Task: estimate the HSE06 hybrid DFT result for oxygen vacancy near the a-La₂O₃/a-SiO₂ interface (2.4 Å deep in the a-La₂O₃ layer measured from interface 1, bonded to 3 La) (remark: one site in one model; the glass itself may hold the carrier; this method missed its lab check).
Answer: (0/-1) charge transition level above the a-SiO₂ VBM 6.42 eV and separation between the amorphous SiO₂ conduction-band edge and the 0/-1 trap level, EC − Et 1.06 eV

Task: estimate the HSE06 hybrid DFT result for nitrogen on the oxygen site near the interface of a-SiO₂ on a-InGaZnO₄ (site in the amorphous SiO₂ film, 1.3 Å off interface 1, bonds to 2 silicon and 1 zinc) (remark: one site in one model; this method missed its lab check).
Answer: (0/-1) charge transition level above the a-SiO₂ VBM 2.38 eV and separation between the amorphous SiO₂ conduction-band edge and the 0/-1 trap level, EC − Et 5.09 eV

Q: What does HSE06 hybrid DFT give for a C vacancy near the interface of SiO₂ on the (11̄00) face of 4H-SiC (interface 2, 2.1 Å deep in SiC (4H polytype), site with Si coordination number 4) (remark: one site in one model; the defect moves or rebonds away from this site; this method missed its lab check)?
A: The (+1/0) charge transition level above the a-SiO₂ VBM is 4.71 eV and the separation between the amorphous SiO₂ conduction-band edge and the +1/0 trap level, EC − Et is 2.76 eV.

Task: estimate the HSE06 hybrid DFT result for interstitial O near the interface of amorphous Al2O3 on amorphous SiO2 (0.1 Å into the amorphous SiO2 from interface 2, bonded to 1 Al + 1 O at charge +1, bonded to 3 Al at charge -2) (remark: one site in one model; a metastable level; this method missed its lab check).
Answer: (-1/-2) charge transition level above the a-SiO₂ VBM 1.72 eV and separation between the amorphous SiO₂ conduction-band edge and the -1/-2 trap level, EC − Et 5.76 eV

Q: What does HSE06 hybrid DFT give for a Si vacancy near the interface of SiO2 on Si0.75Ge0.25(110) strained to Si (6.7 Å into the Si0.75Ge0.25 from interface 1, at a site bonded to 2 Ge + 2 Si) (remark: one site in one model; this method missed its lab check)?
A: The (-1/-2) charge transition level above the a-SiO₂ VBM is 4.64 eV and the separation between the amorphous SiO₂ conduction-band edge and the -1/-2 trap level, EC − Et is 2.83 eV.